First-principles data

| compound | space group | system | functional | remark | result |
|---|---|---|---|---|---|
| RuTi | Pm-3m | substitutional lithium impurity at the ruthenium site | DFT-r2SCAN | - | Bader charge on Li 0.81 e; Li site moment, m(Li) 0 μ_B; Ω_rel 0.4 Å^3; shortest lithium-titanium distance 2.65 Å; shortest lithium-ruthenium distance 3.05 Å |
| Si(100)-(2×1), with one H on each dimer atom | - | etch step (*Si)2(*SiH)SiH + Br(g) → (*Si)2(*SiH)Si• + HBr(g) (Br• taking H), 1.18 nm² cell | RPBE//r2SCAN+rVV10 | r2SCAN+rVV10 missed its lab check on barriers; a barrierless path may exist; a lower path may exist; semilocal DFT tends to lower or remove radicals' barriers; the saddle may be that of another motion; without the halogen atom's spin-orbit coupling | E(TS) − E(separated reactants) -0.58 eV |
| atomic N adsorbed on GaN(0001), with three F for every four top Ga atoms | - | surface concentration 0.95E14 cm-2 | ωB97M-V//r2SCAN+rVV10 | not checked against measurements; the slab has an unscreened polarization field; a bond of the surface opens | electronic adsorption energy ΔE_ads, exothermic negative -1.89 eV; adsorption energy relative to ½ N2 3.12 eV |
| In2O3 with an amorphous structure | - | O atom (bonded to 3 In; 2.58 Å from the defect) at an O vacancy holding one H (charge +1; as H on metal; the missing O was bonded to 4 In; nearest metals In at 2.3 Å, In at 2.4 Å, In at 2.5 Å, In at 2.5 Å and In at 3.0 Å) | DFT-r2SCAN | not checked against measurements; a learned potential made the glass; without the cell's charged background, about 0.2 eV higher per unit of positive charge; with the core hole its sign may differ | initial-state contribution to the O 1s binding energy shift from the average over O atoms in the defect-free film -0.33 eV; ΔEB(O 1s, initial state) with respect to the same site in the defect-free cell 0.19 eV |